With DFT-r2SCAN, we obtain for GaSb₂O₄Br [P4/mmm] (lattice fixed to that of InSb₂O₄Br) a calculated smallest valence-to-conduction band gap at the same k-point of 1.946 eV.
With MACE-MPA-0 (machine-learned potential), we obtain for NaCd₂AlS₄ [I4̄2m] a single-crystal elastic constant C44 of 25.91 GPa, a VRH Poisson's ratio of 0.344, a polycrystalline longitudinal sound velocity of 4.224 km s⁻¹, a transverse wave speed cT in a polycrystalline solid of 2.059 km s⁻¹ and a Debye temperature from elastic constants of 236.4 K.
Calculations on CaPbF6 [R-3] with PBEsol+D3 (remark: doubtful: it relaxed to a cell whose proportions differ from the given one's by over 8%) yield a calculated smallest valence-to-conduction band gap at the same k-point of 3.172 eV.
With DFT-PBEsol, we obtain for HfTiRuPtSb₂ [Cc] (+2.4% axial strain along [010] at fixed cross-section) (remark: without LO-TO splitting) a maximum zone-center phonon frequency (no LO-TO splitting) of 244 cm-1.